Density: calculated and measured

Pt6Si5 (P21/m). Calculations give 12.94 g/cm³ with DFT-r2SCAN and 13.05 g/cm³ with r²SCAN+rVV10. Experiment gives 13.373 g/cm³ (X-ray).

orthorhombic K2SO4. Calculations give 2.77 g/cm³ with r²SCAN+rVV10, 2.6 g/cm³ with DFT-HSE06, 2.69 g/cm³ with DFT-r2SCAN and 2.69 g/cm³ with DFT-PBEsol. Measurements give 2.67 g/cm³ (arcanite, orthorhombic), 2.66 g/cm³ (arcanite, 298 K), 2.662 g/cm³ (arcanite, orthorhombic) and 2.663 g/cm³ (arcanite, 298 K).

cyanochroite (K2Cu(SO4)2·6H2O). Calculations give 2.34 g/cm³ with r²SCAN+U+rVV10, 2.27 g/cm³ with DFT-r2SCAN and 2.27 g/cm³ with r²SCAN+U. Experiment gives 2.22 g/cm³ (298 K), 2.224 g/cm³ (cyanochroite), 2.223 g/cm³ (cyanochroite, calculated from unit cell, X-ray) and 2.234 g/cm³ (cyanochroite, X-ray cell).

pyrite-type MnTe2. Calculations give 6.28 g/cm³ with r²SCAN+rVV10 and 6.13 g/cm³ with DFT-r2SCAN. In the lab it is 6.15 g/cm³ (from lattice constant).

Cu4CoGe2S7 (C2). Calculations give 4.46 g/cm³ with DFT-r2SCAN. In the lab it is 4.396 g/cm³ (monoclinic, from X-ray lattice parameters).

Ba3GaSb3 (Pnma). Calculations give 5.25 g/cm³ with r²SCAN+rVV10. Experiment gives 5.28 g/cm³ (orthorhombic, calculated from X-ray cell).

CrBr3 (R-3). Calculations give 4.55 g/cm³ with r²SCAN+U+rVV10, 4.525 g/cm³ with rVV10, 4.609 g/cm³ with rev-vdW-DF2 and 4.58 g/cm³ with r²SCAN+rVV10. Measurements give 4.75 g/cm³ (X-ray), 4.63 g/cm³ and 4.68 g/cm³.

spinel MgFe2O4. Calculations give 4.41 g/cm³ with DFT-HSE06, 4.38 g/cm³ with r²SCAN+U and 4.41 g/cm³ with DFT-r2SCAN. Measurements give 4.51 g/cm³ (spinel) and 4.48 g/cm³ (293 K).